Simulation summary

According to MACE-MPA-0 (machine-learned potential), Al5NbC6 [C2/m] has a B0 of 173 GPa. At the DFT-PBEsol level, neutral antisite C on the Ge sublattice (site 2 of 2) in Si3CGe2 [P3m1, #156] (periodic cell with 24 atoms) shows a mean density of states in a window of roughly ±0.4 eV centred on EF of 0.138 states/eV per atom. At the LAK level, a two-dimensional structure of ordered MoS1.5Se0.5 [P21/m, #11] (1L) shows a theoretical minimum direct energy gap of 1.872 eV. At the DFT-PBEsol level, the (100) surface of TaPO5 [P4/nmm] (16.2 Å film) shows an EA of 5.04 eV. At the DFT-PBEsol level, hexagonal MnNiGe [P63/mmc] shows a mean density of states in a window of roughly ±0.4 eV centred on EF of 0.654 states/eV per atom, a spin polarisation in the vicinity of the Fermi level of -19.69 % and a maximum spin magnetic moment on a single atom of 3.123 μ_B. At the DFT-PBEsol level, a (11-20)-oriented surface of PtCoO2 delafossite (thickness t = 5.6 Å) shows a surface formation energy of 1.90 J m⁻². According to PBE+D3(BJ), a two-dimensional structure of ordered W0.5Mo0.5Se1.5Te0.5 [Pmn21, #31] (1L) has a mean nearest-neighbour distance of 2.565 Å, a vertical distance between the top and bottom atoms of 3.576 Å, a unit-cell parameter a of 3.338 Å and a unit cell dimension b of 5.775 Å. According to DFT-PBEsol, a (110)-oriented surface of PtAl4 [I4/m, #87] (thickness t = 4.4 Å) has an electron work function of 4.51 eV. At the SevenNet-0 (machine-learned potential) level, FePdSn4 [I422, #97] shows a mean atomic volume of 20.6 Å^3/atom. At the DFT-PBE level, Sr4H4Br3Cl [I4mm, #107] shows a mean atomic volume of 21.8 Å^3/atom. According to PBE+D3, InGaBP3 [P3m1] has a theoretical minimum direct energy gap of 0.220 eV. According to WC, a (11-20)-oriented surface of IrPtAl3 [P3m1, #156] (thickness t = 6.3 Å) has a theoretical band gap of 0.00 eV. According to HSEsol, a (110)-oriented surface of aluminum nitride [Fm-3m, #225] (thickness t = 7.2 Å) has an ionisation energy of 5.33 eV. In the lab, AlN (P63mc) shows an ionisation energy of 9.5 eV (air-exposed epitaxial film, unchanged after sputter and anneal, synchrotron ARUPS). According to DFT-r2SCAN, Mo-site Cr in ordered W0.75Mo0.25 [R-3m, #166] (20% chromium-substituted, +1% equibiaxial strain in (0001) ∥ cubic {111}) has a mean density of states in a window of roughly ±0.4 eV centred on EF of 0.489 states/eV per atom. According to DFT-PBE, a neutral Ru-site vacancy in RuCuAl4 [R-3m, #166] (periodic cell with 24 atoms) has a mean radial displacement of the defect's first coordination shell (positive outward) of 0.011 Å and a maximum host-atom displacement of 0.023 Å. At the PBE+D3(BJ) level, PbSiCS [R3m, #160] shows a mean atomic volume of 21.7 Å^3/atom.